First-principles data

Crystal, Space group, System, Method, Remark, Result
a single Y adatom on Hf(0001), -, -, transition-state theory on r²SCAN+rVV10 with PBEsol's prefactor, "this method missed its lab check on barriers; the slab's magnetism may be an artefact; only a scale, as the barrier is under 3 kT", per-path rate constant for hopping in the lowest-barrier direction at 25 °C 5.8e+11 s⁻¹; per-path rate constant for hopping in the lowest-barrier direction at 100 °C 7.3e+11 s⁻¹; per-path rate constant for hopping in the lowest-barrier direction at 250 °C 9.4e+11 s⁻¹; per-path rate constant for hopping in the lowest-barrier direction at 400 °C 1.1e+12 s⁻¹
ordered Hf0.5Zr0.5O2, Pc, "O_i–Si_Hf center, polar orthorhombic phase, Hf and Zr in alternate (001) planes, charge +1, spin 1/2, about C1 symmetry, nucleus: O with 1 O at 1.31 Å, 1 Hf at 2.28 Å and 1 Zr at 2.31 Å, 1.31 Å from the atom with the most spin", r²SCAN on HSE06 geometries, this charge is never the stable one; in a test radical the isotropic part was over 25% off the all-electron value, Fermi contact hyperfine coupling a_iso of ¹⁷O -39.2 MHz; anisotropic ¹⁷O hyperfine coupling constant b (A∥ = a + 2b) -54.3 MHz
elementary step cyclo[CH2CH2CH2CHCH]* → cyclo[CH2CH2CHCHCH]* + H* on D0₂₃-type ZrAl3(110) with Al termination, -, -, harmonic transition-state theory on optB88-vdW//rev-vdW-DF2, the same calculation in rev-vdW-DF2 missed its lab check on barriers, "log10 of the rate constant of the forward reaction in s⁻¹ at 200 °C 2.2; log10 of the rate constant of the forward reaction in s⁻¹ at 300 °C 4.1; log10 of the rate constant of the forward reaction in s⁻¹ at 400 °C 5.4; log10 of the site-normalized backward rate constant in s⁻¹ at unit coverages, 300 °C 4.0; log10 of the reaction probability per gas-surface collision at 300 °C -4.5"
HfO2-on-silicon system with (001) substrate orientation, -, O atom (bonded to 2 Hf at 1.94 to 1.96 Å with an angle of 136°; 2.5 Å from the defect's centre; 7.0 Å into the amorphous HfO2 from the other interface) at an O vacancy (charge +2; 6.6 Å into the amorphous HfO2 from the interface) in a stack, HSE06 ΔSCF, atoms' shifts narrowly missed their lab check; one small model of the interface, O 1s chemical shift from the average binding energy in the bulk-like region of the amorphous HfO2 in the absence of the defect -0.39 eV
NbAl3, I4/mmm, "D022 structure, under a constant hydrostatic pressure of 4 GPa, in tension along [001], other stresses relaxed, stress and strain counted from the hydrostatic state", DFT (r2SCAN), -, lateral strain ε_lat parallel to [100] at 1% axial extension -0.1 %; lateral strain ε_lat parallel to [100] at 2.5% axial extension -0.3 %; lateral strain ε_lat parallel to [100] at 5% axial extension -0.6 %; lateral strain ε_lat parallel to [100] at 7.5% axial extension -0.8 %; lateral strain ε_lat parallel to [100] at 10% axial extension -1.0 %; lateral strain ε_lat parallel to [100] at 12.5% axial extension -1.2 %
molybdenum, Im-3m, "complex of substitutional Si_Mo with off-centre F_Mo, 108-site supercell, 3.34 Å apart, on lattice sites 2.73 Å apart, sharing 1 host neighbour, F beside 5 Mo", DFT (r2SCAN), this method missed its lab check on indium's pairs in Cu and Ag; may include binding to the vacancy beside F, binding energy (positive for attraction) 0.141 eV
(110) face of Si with one Si–H bond per top-layer atom, -, "ordered monolayer of the alkyne C20H38 (Si-H* + R-C≡CH → Si-CH=CHR*, R = octadecyl), 3.19 molecules per nm², 2 per cell", optB88-vdW on rev-vdW-DF2 geometries, this kind of calculation missed its lab check; such changes were mostly too negative, "ΔWF upon coating (vacuum-level offset, band bending not included) -0.75 eV"
polar orthorhombic (Pca21) HfO2 with Nd on 6.25% of the cation sites and compensating vacancies on 1.56% of the O sites, -, "(111) film at +2% biaxial strain, one quasi-random Hf30Nd2O63 cell, uniform polarization reversal with oxygen crossing the cation planes, through Pbcm", r²SCAN+rVV10, 4f levels left out, V/N_cation at the transition state 33.89 Å3; computed bandgap energy (at the transition state) 3.98 eV